crystal & space group & system & method & remark & result \\
\hline
α-AuO2F6 & - & -2% [100] uniaxial strain & PBEsol+D3(BJ) & doubtful: the average over energy may be far from the value at the Fermi level itself, and can even change the other way & DOS within ~0.2 eV of EF 0.910 states/eV per atom \\
WMo2N3 & P6_3/mmc & under biaxial strain of -1.6% in the (0001) plane & PBEsol & - & cell parameter a 2.788 angstrom; length of lattice vector c 17.19 angstrom; D_calc 11.99 g cm⁻³; average nearest-neighbor distance 2.149 angstrom; smallest first-neighbour distance of tungsten 2.152 angstrom; distance from W to its farthest first-shell neighbor 2.152 angstrom \\
ordered W0.5Mo0.5O3 & P2_1 & - & PW91 & doubtful & conduction-band effective mass 0.47 mₑ \\
ordered CdSe0.5S0.5 & Pmn2_1 & under biaxial strain of +0.5% in the (001) plane & MACE-MPA-0 (machine-learned potential) & - & volume 28.3 A^3/atom \\